formula, symmetry, theory, K0 [GPa]
ScHf₄N₄, I4/m, r2SCAN, 222
CaMn3Al9, C2/m, r2SCAN, 83
YCd4, Imma, r2SCAN+rVV10, 64
MgMoO4·H2O, P-1, r2SCAN, 54